{"formula": "Ta2WTe4S2", "sg": "Cm", "xc": "PET-MAD-S 1.6 (machine-learned potential)", "remark": "doubtful: it includes the strain energy of another functional's geometry", "E_form [eV/atom]": -0.52}
{"formula": "HfPtNiIn", "sg": "F-43m", "xc": "r2SCAN meta-GGA", "E_form [eV/atom]": -0.67}